Q: What does HSE06 give for a Co dopant on a Rh site in Mg$_{4}$IrRhSn$_{2}$ intermetallic (P$\bar{6}$m2) (site fraction 1/4)?
A: The substitution energy E$_{sub}$ is 2.5 eV.

Task: estimate the r2SCAN+D3(BJ) result for Ta substituting for Nb in Rb2NbCl6 (Fm-3m) (1 in 4).
Answer: substitution energy E$_{sub}$ -0.1 eV

Q: What does PBEsol give for an In dopant on a Pd site (next to 7 Al, 1 Hf and 6 Pd) in HfPd$_{3}$Al$_{2}$ intermetallic (P$\bar{3}$m1) (site fraction 1/18)?
A: The substitution energy E$_{sub}$ is 2.1 eV.

Q: What does PET-MAD-S 1.6 (machine-learned potential) give for a Sc dopant on a Mo site in A15 Mo$_{3}$Sn (Pm$\bar{3}$n) (site fraction 1/24)?
A: The substitution energy E$_{sub}$ is -0.6 eV.